compound	space group	system	theory	remark	result	measured
Hf2Zr2CN2	I-4m2	1 + 1 superlattice	PET-MAD-S 1.6 (machine-learned potential)	-	atomic volume 13.9 Å³ per atom	-
Ir2 Pt2 W1	P4/n, tetragonal	SL with (m, n) = (2, 2)	r2SCAN	-	atomic volume 14.9 Å³ per atom	-
Al1 Ga1 Ni2 Sn1	P2/c, monoclinic	SL with (m, n) = (2, 2)	HSE06	-	ΔEf -0.43 eV/atom	-
Cr1 N1 V1	P-31m, trigonal	SL with (m, n) = (2, 2)	HSE06	-	atomic volume 9.6 Å³ per atom	-
HfTiNi3CuGa2	P3m1	2 + 2 superlattice	PET-OMat-S (machine-learned potential)	-	ΔEf -0.48 eV/atom	-
Fe1 Pd3 Pt4	I4/mmm, tetragonal	-	MACE-MPA-0 (machine-learned potential)	-	ΔEf -0.13 eV/atom	-
Al1 In1 N1 Sb1	P-4m2, tetragonal	-	MGGAC	-	density of electronic states g(E) within roughly 0.4 eV on either side of the Fermi level 0.229 states/eV per atom	-
S1 Te1 Ti6	C2/m, monoclinic	SL with (m, n) = (2, 2)	MS-B86bl	doubtful: it includes the strain energy of another functional's geometry	ΔEf -0.57 eV/atom	-
Ca1 Ga3 Li1	I-4m2, tetragonal	-	HSE06	doubtful: it includes the strain energy of another functional's geometry	ΔEf -0.42 eV/atom	-
Ni2 Si2 Ti1	I4/mmm, tetragonal	-	MACE-MPA-0 (machine-learned potential)	-	bulk modulus K 166 GPa	-
As1 Cd1 P1 Si1	I2₁2₁2₁, orthorhombic	SL with (m, n) = (1, 1)	vdW-DF-C09	doubtful: it includes the strain energy of another functional's geometry	ΔEf -0.12 eV/atom	-
LaCuAuGe2	I-4m2	-	HSE06	-	theoretical band gap Eg 0.00 eV	-
Al1 Ga1 O2 Ti4	P-3m1, trigonal	SL with (m, n) = (2, 2)	r2SCAN	-	theoretical band gap Eg 0.00 eV	-
Pb1 Ti3	Pm-3n, cubic	-	r²SCAN+rVV10	doubtful: the cells may be in different spin or electronic states, so their differences needn't come from the stated change	ΔEf -0.19 eV/atom	-
Bi1 Hf1 Te1	-	2D sheet	SG4	-	density of electronic states g(E) within roughly 0.2 eV on either side of the Fermi level 0.481 states/eV per atom	-
HfMoTa2O8	P2/m	1 + 1 superlattice	PBEsol+DMFT	-	largest local d moment surviving at long times in the paramagnet 0.201 μ_B; maximum instantaneous local moment of a d shell 1.599 μ_B	-
Al1 B4 Ti1	P6/mmm, hexagonal	SL with (m, n) = (1, 1)	AM05	-	ΔEf -0.54 eV/atom	-
Al1 Co4 Fe2 Ga1	P4/mmm, tetragonal	SL with (m, n) = (1, 1)	LDA	-	bulk modulus K 231 GPa	-
Al1 Co2 Si2	P-3m1, trigonal	-	r2SCAN	-	lattice constant a 3.894 Å; unit-cell edge length c 4.583 Å; crystal density 5.547 g/cm3; average nearest-neighbor distance ⟨dNN⟩ 2.270 Å; average distance d_avg from Co to the 11 nearest atoms 2.453 Å	-
Ni1 O4 Pt1	P-3m1, trigonal	SL with (m, n) = (2, 2)	r²SCAN+rVV10	-	ΔEf -0.66 eV/atom	-
rock-salt NbC	Fm-3m	-	HISS	-	theoretical band gap Eg 0.00 eV	band gap 0 eV (NaCl type, a metal, no gap)
Pb2 S4 Se1 Sn4 Te1	Cm, monoclinic	SL with (m, n) = (1, 1)	mBJ	-	harmonic mean of the directional hole effective masses 0.332 mₑ	-
BaSrMg2O8	C2	2 + 2 superlattice	HSE06	-	theoretical band gap Eg 4.09 eV	-
La1 O8 Ta2 Y1	Cm, monoclinic	SL with (m, n) = (1, 1)	PBEsol	-	atomic volume 13.3 Å³ per atom	-
Ag2 Al3 Cu1 W2	P4mm, tetragonal	-	EAM (force field)	-	atomic volume 16.3 Å³ per atom	-
AlB2-type CrB₂	-	-	LDA	-	ΔEf -0.38 eV/atom	formation enthalpy -130 kJ/mol (298 K)
Au1 C4 Cu1 Rb2	P4/mmm, tetragonal	SL with (m, n) = (1, 1)	PBEsol+D3	-	theoretical band gap Eg 1.78 eV	-
Ge1 S1 Se1	C2/m, monoclinic	-	SCAN+rVV10	doubtful: it includes the strain energy of another functional's geometry	ΔEf -0.31 eV/atom	-
Br1 Cl1 I1 La1	Pm, monoclinic	SL with (m, n) = (3, 3)	HSE06	-	ΔEf -2.25 eV/atom	-
C2 Co1 Sc1	Amm2, orthorhombic	-	r2SCAN	-	Debye temperature ΘD from the average sound velocity 685.7 K	-
Cs1 Ho1 S2	R-3m, rhombohedral	-	MVS	not the ground state	net magnetic moment μ 1.00 Bohr magnetons per atom	-
Cd1 F6 K2 Zn1	P4/mmm, tetragonal	SL with (m, n) = (2, 2)	PBEsol+D3(BJ)	doubtful: it includes the strain energy of another functional's geometry	ΔEf -2.48 eV/atom	-